DFT results

Compound; Space group; Case; Method; Remark; Result
monoclinic Hf₄TaC₃N₂; Cm; neutral nitrogen vacancy (next to 4 Hf and 2 Ta), pure-element reservoirs, 30-atom supercell; PET-OMat-S (machine-learned potential); -; formation enthalpy 2.76 eV
orthorhombic IrCo₄Al₅ (010) surface; Cmmm; 10.1 Å slab; GGA-PBEsol; -; electron work function 4.96 eV
tetragonal VSnO₄ (110) surface; I4₁md; 4.6 Å slab; HSE; -; maximum local spin moment 0.802 μB
rhombohedral Mg₂Y₃CrS₈; R-3m; neutral sulfur vacancy (next to 1 Mg and 3 Y), 28-atom supercell; r²SCAN; -; "total magnetization of the cell 6 μB; maximum local spin moment 2.979 μB"
cubic Cs₂SeCl₆ (110) surface; Fm-3m; 3.6 Å slab; optB88-vdW; doubtful: it includes the strain energy of another functional's geometry; surface formation energy 0.27 J/m²
MgMnNi2N; P4/mmm; -; GGA-PBEsol; -; "C13 91.49 GPa; C33 375.2 GPa; C44 75.46 GPa; maximum local spin moment 1.833 μB; Hill-averaged Poisson ratio 0.281; longitudinal sound velocity vl (polycrystalline) 6.686 km/s"
orthorhombic NbRuP (010) surface; Pnma; 5.6 Å slab; HSE; doubtful: it includes the strain energy of another functional's geometry; surface formation energy 2.84 J/m²
trigonal BaMgAg₂V₂O₈; P-3; vanadium-site tin, substitution level 1/6; HSE; -; "theoretical width of the largest electronic gap close to EF 2.668 eV; theoretical electronic gap between occupied and empty levels 1.106 eV; total magnetization of the cell 1 μB; maximum local spin moment 0.423 μB"
orthorhombic RbKAuBr₄; Pmmm; -; rSCAN; -; DOS near EF (about ±0.4 eV) 0.311 states/eV per atom
orthorhombic ordered Ni₂Ge₀.₅Si₀.₅; Pmn2₁; -; DFT-LDA; -; DOS near EF (about ±0.4 eV) 0.438 states/eV per atom
CdAs2; I4122; Ni substituting for As, 1 in 16; r²SCAN; -; "unit-cell edge length a 8.031 Å; unit-cell parameter c 4.684 Å; average bond length at the dopant site (4 nearest neighbors) 2.481 Å; change in cell volume per atom -1.013 %"
orthorhombic Ti₅Te (100) surface; Cmmm; 8.1 Å slab; HSE; -; theoretical band-gap energy 0.00 eV
orthorhombic NaLiRa₂Ag₂As₄; C222; -; GGA-PBEsol; -; formation enthalpy -0.59 eV per atom
tetragonal BaMg₃La₂; P4/mmm; -; BEEF-vdW; doubtful: it includes the strain energy of another functional's geometry; formation enthalpy -0.09 eV per atom
monoclinic Ti₅Pt₄NiGe₅; Cm; neutral germanium vacancy (site 2 of 5), pure-element reservoirs, 45-atom supercell; SCAN+rVV10; doubtful: it includes the strain energy of another functional's geometry; formation enthalpy 4.80 eV
pyrite IrO₂; -; oxygen-site carbon, substitution level 1/16; r²SCAN; -; energy of substitution 3.10 eV
tetragonal Pd₄Ag₅; I4/mmm; -; EAM (force field); without LO-TO splitting; highest optical phonon frequency at Γ 175 cm^-1
tetragonal Ti₄Co₅Cu (110) surface; P4/mmm; 8.4 Å slab; PET-OMat-S (machine-learned potential); -; surface formation energy 1.81 J/m²
orthorhombic CrCoP (010) surface; Pnma; 3.5 Å slab; HSE; -; total magnetic moment per atom 1.67 μB/atom
RbGeVCl6; P312; (11-20) surface, 9.8 Å film; HSE; -; E_vac − E_VBM 6.83 eV
trigonal Sn₄PtS₁₀; P-3m1; neutral tin vacancy (site 1 of 2), pure-element reservoirs, 45-atom supercell; rVV10; doubtful; formation enthalpy 5.03 eV
hexagonal Co₃Ni; P6₃/mmc; -; HSE; -; theoretical band-gap energy 0.00 eV
tetragonal Sr₂Ti₂As₂OF₂; I4/mmm; titanium-site manganese, 25% Mn substitution; GGA-PBEsol; -; "unit-cell edge length a 3.987 Å; unit-cell parameter c 19.27 Å; average bond length at the dopant site (2 nearest neighbors) 1.968 Å; change in cell volume per atom -1.210 %"
rhombohedral Ba₆PdAu₂Ag; R3; neutral gold vacancy (next to 6 Ba and 1 Pd), 30-atom supercell; HSE; -; DOS near EF (about ±0.4 eV) 0.614 states/eV per atom
tetragonal RbLi₂F₃ (100) surface; I4/mmm; 3.9 Å slab; WC; -; E_vac − E_VBM 6.81 eV
hexagonal CuCoAl; P-62m; -; DFT-LDA; -; total magnetic moment per atom 0.17 μB/atom
KMnF3; -; (100) film, about 9 Å thick, with Cl for the outermost F; HSE; -; EA 2.85 eV
Sc3RhGa3Si2; P31m; Mg substituting for Sc, 1 in 9; GGA-PBEsol; -; energy of substitution 1.48 eV
La8Al2Sb2Se3S; C2/m; -; HSE12s; -; DOS near EF (about ±0.4 eV) 0.391 states/eV per atom
tetragonal Fe₄Al₃Si; P4/mmm; -; GGA-PBEsol; -; "DOS near EF (about ±0.4 eV) 0.995 states/eV per atom; spin polarisation near the Fermi level -39.92 %; maximum local spin moment 0.670 μB"
Ti2Cu3Al; P63/mmc; -; HSE; -; total magnetic moment per atom 0.55 μB/atom
Au2GaSn2; Cmc21; -; GGA-PBEsol; -; wavenumber of the lowest-lying optical phonon at the Brillouin zone centre (negative if imaginary) 26.97 cm^-1